crystal	space group	case	method	remark	result
high-temperature tetragonal NbPO5	-	+1.6% biaxial strain parallel to (100), zero out-of-plane strain	DFT-HSE06	-	mean distance to the nearest neighbour 1.586 Å; shortest distance from Nb to its first shell of neighbours 1.725 Å; longest distance from Nb to its first shell of neighbours 2.009 Å
W2B	I4/mcm	-	TM	-	density of states within about 0.2 eV of the Fermi level 0.568 states/eV per atom
SnO2	C2/m	-	DFT-HSE06	doubtful: two programs disagree under PBEsol	mean distance to the nearest neighbour 2.035 Å; lattice constant b 8.814 Å
Sr2ZnPbS4	P2/m	-	PET-OMAD-S (machine-learned potential)	-	lowest optical phonon at the zone centre (negative if imaginary) -98.89 cm⁻¹
AlBP2	Pmn21	-	evGW0@r²SCAN	-	computed smallest direct gap 1.526 eV
IrPtAl2	#47	-	DFT-HSE06	-	volume 13.9 Å³ per atom
RhPt5	Cmmm	-	MACE-MPA-0 (machine-learned potential)	-	volume 15.4 Å³ per atom
Cu2Ga2S3Se	#8	-	DFT-r2SCAN	-	mean electron effective mass 0.10 electron masses
MgInAlS4	#82	-	DFT-r2SCAN	-	density 2.899 g/cm³; mean distance to the nearest neighbour 2.315 Å; lattice constant a 5.719 Å; lattice constant c 10.31 Å; mean distance from S to its 3 nearest neighbours 2.396 Å
MgCdZn2Se4	#121	-	DFT-r2SCAN	-	lattice constant a 5.823 Å; lattice constant c 11.81 Å; density 4.836 g/cm³; mean distance to the nearest neighbour 2.504 Å
Ag2GeS2Te	#44	-	PET-OMat-S (machine-learned potential)	-	volume 25.9 Å³ per atom
MgZrSe2	#194	-	SevenNet-l3i5 (machine-learned potential)	-	elastic constant C44 37.42 GPa; Poisson's ratio (Hill average) 0.301; longitudinal speed of sound in a polycrystal 4.922 km/s; transverse speed of sound in a polycrystal 2.628 km/s; elastic Debye temperature 317.0 K
SrZrPd2	#123	biaxially strained by -1.5% in the (001) plane	rev-vdW-DF2	without LO-TO splitting	highest zone-center phonon frequency 179 cm⁻¹
MgSeO	#198	-	DFT-r2SCAN	-	hole mass (harmonic mean over directions) 1.303 m_e; shear modulus (Hill average) 48.89 GPa; Young's modulus (Hill average) 123.2 GPa; highest zone-centre vibration of the computed cell 560.5 cm⁻¹; Poisson's ratio (Hill average) 0.260; longitudinal speed of sound in a polycrystal 5.825 km/s
BaSrB2Se5	#1	-	MACE-MPA-0 (machine-learned potential)	-	volume 30.7 Å³ per atom
Au3Zn	#139	-	DFT-HSE06	-	formation energy -0.15 eV per atom
BaPdAlGa	#160	-	PET-MAD-S 1.6 (machine-learned potential)	-	elastic constant C44 17.07 GPa; Poisson's ratio (Hill average) 0.315; longitudinal speed of sound in a polycrystal 4.064 km/s; transverse speed of sound in a polycrystal 2.114 km/s; elastic Debye temperature 240.3 K
VAu	P4/mmm	on the lattice of VPt	DFT-r2SCAN	-	mean distance to the nearest neighbour 2.684 Å; mean distance from the Au site to its 12 nearest neighbours 2.706 Å
Hf2V2CN3	#65	-	PET-OMat-S (machine-learned potential)	-	bulk modulus 242 GPa
HgHBr	#1	-	HSE06+D3(BJ)	-	volume 24.8 Å³ per atom
Pd5ZnAs	#123	cell parameters taken from Pd5ZnP	DFT-r2SCAN	-	lowest optical phonon at the zone centre (negative if imaginary) 93.13 cm⁻¹
TaAu	#67	-	DFT-HSE06	-	volume 17.6 Å³ per atom
Cu2CdSnS2Se2	#42	-	DFT (LDA)	doubtful: it includes the strain energy of another functional's geometry	formation energy -0.40 eV per atom
BaCaNb2O6	#225	pressurized to 7.5 GPa	DFT-r2SCAN	-	lowest optical phonon at the zone centre (negative if imaginary) -126.2 cm⁻¹